Simulation summary

Within r2SCAN+rVV10, HfO₂ in space group Pca2₁ (No. 29) (-1% biaxial strain relative to the polar phase's (111) plane, lowest-energy orientation for this phase) is found to have an effective coordination number of Hf of 6.8, a mean bond length around Hf of 2.125 angstrom, an effective coordination number of O of 3.4 and a mean bond length around O of 2.123 angstrom.